Calculated properties

Compound, Symmetry, Case, Method, Remark, Result
monoclinic ZrO2(010) between TiN(001) electrodes with 5.5 more O per nm², -, Zr atom (bonded to 7 O at 2.05 to 2.34 Å; 3.5 Å from the defect's centre; 3.2 Å into the monoclinic ZrO2(010) from the electrode's outer plane) at Y on Zr's site (2.9 Å into the monoclinic ZrO2(010) from the electrode's outer plane) in a stack, LAK ΔSCF on r2SCAN geometries, "atoms' shifts narrowly missed their lab check; one small model of the interface; without the defect, a final state screened by an electron from the metal, up to 1 eV under the poorly screened one; a final state screened by an electron from the metal, up to 1 eV under the poorly screened one", Zr 3d CLS vs. the same atom with the defect absent -0.01 eV
vitreous Ta3N5, -, "reaction Ta-N + NH3 → Ta-NH2 + H-N of one molecule with one Ta-N bond, at one representative 2.04 Å Ta–N bond, attacked Ta coordinated by 6 N, leaving N by 4 Ta at 99°, 112° and 127° to that bond", r2SCAN on r2SCAN+rVV10 geometries, "barely checked against measurements; a learned potential made the glass; other bonds change too; probably about 0.2 eV too low, to judge by coupled cluster on molecules; the search is unsure in glasses with a metal; the attacked bond doesn't fully break", barrier height ΔE‡ relative to the infinitely separated molecule and glass 3.19 eV
CH2CNH adsorbed on RuAl(110) exposing both Al and Ru atoms, -, -, r2SCAN+rVV10//rev-vdW-DF2, the same calculation in rev-vdW-DF2 missed its lab check on binding energies; the slab's lower magnetic state isn't used, "G_ads (harmonic), 10 Pa, 200 °C -1.44 eV; G_ads (harmonic), 10 Pa, 300 °C -1.16 eV; G_ads (harmonic), 10 Pa, 400 °C -0.88 eV"
diamond-cubic Ge, Fd-3m, "Mn on Ge's site, at the measured lattice, charge -1, spin 2, about Cs symmetry, nucleus: Ge with 3 Ge at 2.43 to 2.45 Å and 1 Mn at 2.50 Å, 2.5 Å from the atom with the most spin", r2SCAN on HSE06 geometries, the isotropic part lacks core polarization, ⁷³Ge isotropic HF parameter a 10.8 MHz; uniaxial part (A∥ − A_iso)/2 of the Ge-73 hyperfine tensor 2.42 MHz
nickel trialuminide, Pnma, "cementite-type structure, axes c < a < b, in shear on (010) along [100], other stresses relaxed", DFT (r2SCAN), -, modulus of rigidity at low strain 68 GPa
IGZO, P2/m, "Rh-on-Ga substitution, Ga and Zn ordered in rows, charge -1, spin 1/2, about Cs symmetry, nucleus: In with 6 O at 2.15 to 2.23 Å, 3.63 Å from the atom with the most spin, mean of 2 alike", hybrid DFT (HSE06), the isotropic part lacks core polarization, smallest-magnitude principal value of the ¹¹⁵In hyperfine tensor -4.34 MHz; intermediate-magnitude principal value of the ¹¹⁵In hyperfine tensor -5.14 MHz; principal ¹¹⁵In hyperfine coupling constant of largest magnitude -5.27 MHz
4H-SiC, P63mc, "vanadium (V, which isn't a vacancy) on Si's site next to a vacancy of C, on the hexagonal site of C and the hexagonal site of Si, net spin 2 μB at charge +1 and 1 μB at charge 0", DD-r2SCAN, "the spin is unsure; the carrier changes its orbital on the way; such barriers missed their lab check, and real ones can be far lower", "Marcus electron-capture barrier, q = +1 0.96 eV; classical thermal barrier for hole capture from the 1D configuration-coordinate model, starting charge state 0 0.70 eV; activation barrier for capture of a hole at charge 0, Marcus model 0.63 eV"
alpha-quartz germanium dioxide, P3121, W-on-Ge substitution, DD-RSH-CAM, "spin-orbit coupling matters here, and is left out; less sure for a partly filled d or f shell; the host's gap may be too wide", (+1/+2) defect level below the bottom of the conduction band 3.79 eV; (0/+1) defect level below the bottom of the conduction band 2.19 eV
niobium carbide, Fm-3m, "Cl bound to the Nb vacancy, Cl in a Nb vacancy surrounded by 5 Nb and 9 C, C host atoms displaced from ideal sites, vacancy creation included, Cl supplied from Cl2 gas, removed Nb to pure Nb", RPBE on rescaled r2SCAN geometries, "not checked against measurements; the defect's cell may have distorted, which slightly raises its energy", energy of solution ΔE_sol (ZPE not included) 6.30 eV; solution energy E_sol with r²SCAN ZPE 6.34 eV
vacant O site near the boundary between non-crystalline HfO2 and non-crystalline In2O3, -, "site with 1 Hf and 2 In neighbors in amorphous In2O3, 0.6 Å away from interface 1", hybrid DFT (HSE06), one site in one model, M_tot (spin) for charge state +2 0.00 μ_B; minimum In-Hf distance across the vacancy (q = +2) 3.61 Å
rhombohedral molybdenum disulfide, -, interstitial Ru, DD-RSH-CAM, a lower state may be missing; less sure for a partly filled d or f shell; a charge may not be stable; this method missed its lab check, (-2/-1) defect level below the bottom of the conduction band 0.16 eV
amorphous In-Ga-Zn-O (In:Ga:Zn = 3:1:1), -, "O atom (bonded to 3 In and 1 Zn at 1.97 to 2.25 Å), no defects, quench #5", HSE06 on r2SCAN geometries, such values missed their lab check; a learned potential made the glass, NQCC C_Q for ¹⁷O 1.59 MHz
gas-phase activation of HBr by Ir(acac)(CO)2 to give the oxidative-addition product IrH(acac)Br(CO)2, -, acac: acetylacetonate, PBE0-D3(BJ)//ωB97X-D3(BJ), the same calculation in ωB97M-V missed its lab check on transition metals' reaction enthalpies; the path may end in a higher isomer of the product, ΔH_r(T = 298 K) -60.5 kJ/mol
amorphous In-Ga-Zn-O (In:Ga:Zn = 2:3:1), -, "In atom (neighbours O at 2.09, 2.09, 2.11, 2.15, 2.23 and 2.61 Å; nearest metal Ga at 3.23 Å), no defects, quench #7", DFT (r2SCAN), not checked against measurements; a learned potential made the glass, initial-state In 1s core-level binding energy shift relative to the In average in the defect-free film -0.26 eV
the transition state of the gas-phase protolysis PtF6 + H2O2 → Pt(OOH)F5 + HF, -, triplet path, ωB97X-D3(BJ), -, absolute frequency of the imaginary mode 144 cm-1; overall charge on the first reactant's atoms by Hirshfeld (stockholder) partitioning -0.29 e; α minus β electron population on the first reactant's atoms 1.00
Mo(PF3)6/SiH3CH3 thermal ALD process for MoSi2 on Si-terminated hexagonal MoSi2(10-11), -, "doses: 10 Pa for 2 s then 100 Pa for 10 s, with 5 s purges", a mean-field microkinetic model on RPBE//rev-vdW-DF2 (worse than guessing on published processes), "this model missed its lab check; saturation is unsure, as dense layers rebuild the surface; no growth of MoSi2; that may be false, as this functional puts deposition too far uphill", net Mo growth per cycle at 400 °C 0.00 atoms/nm²; net Si growth per cycle at 400 °C 0.00 atoms/nm²